ScNbFeGe2 (space group C2/m) was studied in MACE-MPA-0 (machine-learned potential), where its Hill shear modulus equals 61.96 GPa, its E<sub>Hill</sub> equals 159.8 GPa, its highest zone-center phonon frequency of the computed cell equals 285.7 1/cm, its Poisson's ratio (Voigt–Reuss–Hill average) equals 0.290, its longitudinal sound speed in the polycrystalline material equals 5.503 km s⁻¹ and its shear sound speed (polycrystalline) equals 2.994 km s⁻¹. TiMoAlC (space group P63mc) was studied in PET-OMAD-S (machine-learned potential), where its Hill shear modulus equals 112.0 GPa, its E<sub>Hill</sub> equals 272.3 GPa, its C11 equals 290.3 GPa, its C12 equals 87.21 GPa, its C13 equals 95.65 GPa and its C33 equals 303.1 GPa. Within HSE, Al4 Cd1 Mn1 O8 (space group F-43m) is found to have a Hill shear modulus of 79.32 GPa, an E<sub>Hill</sub> of 210.1 GPa, a largest single-site spin moment (m<sub>max</sub>) of 4.530 μB, a mixing energy relative to CdAl<sub>2</sub>O<sub>4</sub> and MnAl<sub>2</sub>O<sub>4</sub> in the Fd-3m structure of 5.605 meV per atom, a Poisson's ratio (Voigt–Reuss–Hill average) of 0.324 and a longitudinal sound speed in the polycrystalline material of 8.060 km s⁻¹. ordered CsAuI<sub>1.75</sub>Br<sub>1.25</sub> (space group Cmm2) was studied in PET-MAD-S 1.6 (machine-learned potential), where its Hill shear modulus equals 6.59 GPa, its E<sub>Hill</sub> equals 17.43 GPa, its highest zone-center phonon frequency of the computed cell equals 237.2 1/cm, its mixing energy relative to CsAuBr<sub>3</sub> and CsAuI<sub>3</sub> in the I4/mmm structure equals -1.315 meV per atom, its Poisson's ratio (Voigt–Reuss–Hill average) equals 0.324 and its longitudinal sound speed in the polycrystalline material equals 2.128 km s⁻¹. Au3 Mn1 (space group I4/mmm) was studied in PET-OMat-S (machine-learned potential), where its Hill shear modulus equals 24.65 GPa, its E<sub>Hill</sub> equals 69.29 GPa, its C11 equals 139.3 GPa, its C12 equals 109.0 GPa, its C13 equals 115.6 GPa and its C33 equals 142.4 GPa. Within SevenNet-l3i5 (machine-learned potential), Co1 Fe1 Pt2 (space group I4/mmm) is found to have a Hill shear modulus of 83.51 GPa, an E<sub>Hill</sub> of 223.0 GPa, a C11 of 282.2 GPa, a C12 of 197.2 GPa, a C13 of 186.4 GPa and a C33 of 325.5 GPa. Within AM05+U, Ba1 O6 Sn1 Sr1 Ti1 (space group F-43m) is found to have a Hill shear modulus of 100.6 GPa, an E<sub>Hill</sub> of 250.5 GPa, a highest zone-center phonon frequency of the computed cell of 787.2 1/cm, a Poisson's ratio (Voigt–Reuss–Hill average) of 0.245, a longitudinal sound speed in the polycrystalline material of 6.955 km s⁻¹ and a shear sound speed (polycrystalline) of 4.040 km s⁻¹. Within PET-OMat-S+D3(BJ) (machine-learned potential), Cs2NaLiSe2 (space group P-4m2) is found to have a Hill shear modulus of 11.00 GPa, an E<sub>Hill</sub> of 28.08 GPa, a C11 of 35.26 GPa, a C12 of 13.67 GPa, a C13 of 15.01 GPa and a C33 of 30.58 GPa. Within SevenNet-0 (machine-learned potential), Fe3 Nb2 Zn3 Zr4 (space group C2/m) is found to have a Hill shear modulus of 26.36 GPa, an E<sub>Hill</sub> of 74.49 GPa, a highest zone-center phonon frequency of the computed cell of 215.1 1/cm, a Poisson's ratio (Voigt–Reuss–Hill average) of 0.413, a longitudinal sound speed in the polycrystalline material of 4.839 km s⁻¹ and a shear sound speed (polycrystalline) of 1.861 km s⁻¹. Within PET-OMAD-S (machine-learned potential), Sn3SiGe (space group R3m) is found to have a Hill shear modulus of 22.52 GPa, an E<sub>Hill</sub> of 58.59 GPa, a C11 of 82.89 GPa, a C12 of 32.91 GPa, a C13 of 29.50 GPa and a C33 of 91.87 GPa. Ag1 Al1 Ga1 Pd6 (space group Fmm2) was studied in MACE-MPA-0 (machine-learned potential), where its Hill shear modulus equals 42.23 GPa, its E<sub>Hill</sub> equals 115.0 GPa, its highest zone-center phonon frequency of the computed cell equals 232.9 1/cm, its mixing energy relative to Pd<sub>6</sub>AgAl<sub>2</sub> and Pd<sub>6</sub>AgGa<sub>2</sub> in the Fmmm structure equals 1.027 meV per atom, its Poisson's ratio (Voigt–Reuss–Hill average) equals 0.362 and its longitudinal sound speed in the polycrystalline material equals 4.390 km s⁻¹. Co1 Cr1 Ti2 (space group Fm-3m) was studied in MACE-MPA-0 (machine-learned potential), where its Hill shear modulus equals 69.86 GPa, its E<sub>Hill</sub> equals 184.1 GPa, its C11 equals 297.2 GPa, its C12 equals 104.0 GPa, its C44 equals 56.12 GPa and its Poisson's ratio (Voigt–Reuss–Hill average) equals 0.318. Within PET-OMat-S+D3(BJ) (machine-learned potential), ordered Ga<sub>0.4</sub>Al<sub>0.6</sub>P<sub>0.8</sub>As<sub>0.2</sub> (space group Imm2) is found to have a Hill shear modulus of 46.31 GPa, an E<sub>Hill</sub> of 116.9 GPa, a Poisson's ratio (Voigt–Reuss–Hill average) of 0.262, a Vickers hardness (empirical model) of 6.994 GPa, a longitudinal sound speed in the polycrystalline material of 6.538 km s⁻¹ and a shear sound speed (polycrystalline) of 3.711 km s⁻¹. Within PET-OMat-S (machine-learned potential), ordered Ni<sub>2</sub>BiSbAs<sub>0.5</sub>P<sub>1.5</sub> (space group P1) is found to have a Hill shear modulus of 41.19 GPa, an E<sub>Hill</sub> of 109.0 GPa, a highest zone-center phonon frequency of the computed cell of 298.3 1/cm, a mixing energy relative to Ni<sub>2</sub>BiSbAs<sub>2</sub> and Ni<sub>2</sub>BiSbP<sub>2</sub> in the P21 structure of 8.337 meV per atom, a Poisson's ratio (Voigt–Reuss–Hill average) of 0.323 and a longitudinal sound speed in the polycrystalline material of 4.378 km s⁻¹. Within MACE-MPA-0 (machine-learned potential), Sc3 Sn2 Zn4 (space group P-62m) is found to have a Hill shear modulus of 39.56 GPa, an E<sub>Hill</sub> of 100.9 GPa, a C11 of 110.0 GPa, a C12 of 49.94 GPa, a C13 of 57.49 GPa and a C33 of 128.8 GPa. Ag5 Ni3 (space group Cmmm) was studied in EAM (force field), where its Hill shear modulus equals 38.69 GPa, its E<sub>Hill</sub> equals 104.9 GPa, its highest zone-center phonon frequency of the computed cell equals 206.7 1/cm, its Poisson's ratio (Voigt–Reuss–Hill average) equals 0.355, its longitudinal sound speed in the polycrystalline material equals 4.204 km s⁻¹ and its shear sound speed (polycrystalline) equals 1.992 km s⁻¹.